{"formula": "F-43m AlP(110) on P-4m2 Ga2AsP(112) [zincblende (110)], fit 2", "xc": "r²SCAN+rVV10 with HSE06 band edges", "remark": "not checked against measurements", "valence band offset (AlP relative to Ga2AsP) [eV]": -1.02, "conduction band offset (AlP relative to Ga2AsP) [eV]": -0.52}
{"formula": "Cr(110) coating on MgF2(110)", "xc": "r²SCAN+rVV10", "remark": "this method failed a lab check: a work of adhesion's change between two substrates", "ideal work of separation [J m-2]": 0.84, "work of adhesion Wad (at most 2γ_metal) [J m-2]": 0.84, "wetting angle θ [deg]": 137}
{"formula": "LuSi on c-BN(001)", "xc": "r²SCAN with HSE06 band edges", "remark": "this method failed its lab check", "ΦBn [eV]": 3.26, "ΦBp [eV]": 2.52}
{"formula": "Fm-3m MgO(100) on Pbam PbZrO3(001)", "xc": "r²SCAN+rVV10 with HSE06 band edges", "valence band offset (MgO relative to PbZrO3) [eV]": -0.52, "conduction band offset (MgO relative to PbZrO3) [eV]": 2.64}